DFT results

* tetragonal Ag3CuS2 (I41/a, #88), (001) biaxial strain, ε_∥ = +1.6%, ε_⊥ = 0: GGA-PBEsol onset of strong absorption (10 per μm) 1.713 eV, reflectance at 589 nm 40.76 %, refractive index at 589 nm 4.111, refractive index at 193 nm 1.700, extinction coefficient at 193 nm 1.717
* POCl3 (Pmn21): evGW@r2SCAN onset of strong absorption (10 per μm) 9.829 eV, reflectance at 589 nm 3.910 %, refractive index at 589 nm 1.493, extinction coefficient at 589 nm 0.000, refractive index at 193 nm 1.577, extinction coefficient at 193 nm 0.000
* tetragonal BaRuO4 (I41/amd, #141): GGA-PBEsol onset of strong absorption (10 per μm) 3.012 eV, reflectance at 589 nm 14.45 %, refractive index at 589 nm 2.189, extinction coefficient at 589 nm 0.255, refractive index at 193 nm 1.918, extinction coefficient at 193 nm 1.147
* monoclinic FrRbK2Cl4 (P2/m, #10), with the lattice vectors of CsRbK2Cl4: r²SCAN onset of strong absorption (10 per μm) 6.356 eV, reflectance at 589 nm 5.472 %, refractive index at 589 nm 1.611, extinction coefficient at 589 nm 0.000, refractive index at 193 nm 1.970, extinction coefficient at 193 nm 0.171
* triclinic GaAlSTeSe (P1, #1), biaxial ε_∥ = -0.5%, (100) plane: B3PW91 onset of strong absorption (10 per μm) 3.688 eV, reflectance at 589 nm 19.62 %, refractive index at 589 nm 2.590, extinction coefficient at 589 nm 0.000, refractive index at 193 nm 2.755, extinction coefficient at 193 nm 2.091
* monoclinic MgK2SiTeSe3 (Cm, #8), with the lattice vectors of MgTl2SiTeSe3: r2SCANh onset of strong absorption (10 per μm) 4.032 eV, reflectance at 589 nm 17.61 %, refractive index at 589 nm 2.446, extinction coefficient at 589 nm 0.000, refractive index at 193 nm 2.393, extinction coefficient at 193 nm 1.916
* MgZn3Se2Te2 (Cmm2): HSE onset of strong absorption (10 per μm) 3.432 eV, reflectance at 589 nm 21.50 %, refractive index at 589 nm 2.729, refractive index at 193 nm 2.167, extinction coefficient at 193 nm 2.168
* PbTe (P63/mmc), +2% uniaxial strain along [0001], other dimensions held: r²SCAN onset of strong absorption (10 per μm) 1.761 eV, reflectance at 589 nm 59.26 %, refractive index at 589 nm 6.168, extinction coefficient at 589 nm 3.029, refractive index at 193 nm 0.570, extinction coefficient at 193 nm 1.909 [experimental value: unstrained PbTe (Fm-3m): refractive index 5.48 (at 18520 nm)]
* Ta2MoO8 (Cmm2): PBEsol0 onset of strong absorption (10 per μm) 4.388 eV, reflectance at 589 nm 14.90 %, refractive index at 589 nm 2.257, extinction coefficient at 589 nm 0.000, refractive index at 193 nm 2.042, extinction coefficient at 193 nm 1.210
* rhombohedral ordered In0.6Al0.4As (R3m, #160): r2SCAN-L onset of strong absorption (10 per μm) 2.110 eV, reflectance at 589 nm 36.70 %, refractive index at 589 nm 4.018, extinction coefficient at 589 nm 0.459, refractive index at 193 nm 1.113, extinction coefficient at 193 nm 2.436
* NaScW2O8 (P-3m1), on the lattice of NaAlW2O8: GGA-PBEsol onset of strong absorption (10 per μm) 4.365 eV, reflectance at 589 nm 13.38 %, refractive index at 589 nm 2.153, extinction coefficient at 589 nm 0.000, refractive index at 193 nm 1.973, extinction coefficient at 193 nm 1.105
* trigonal HfSn4S4Se6 (P3m1, #156): DD-RSH-CAM onset of strong absorption (10 per μm) 2.566 eV, reflectance at 589 nm 28.35 %, refractive index at 589 nm 3.275, extinction coefficient at 589 nm 0.083, refractive index at 193 nm 2.671, extinction coefficient at 193 nm 2.258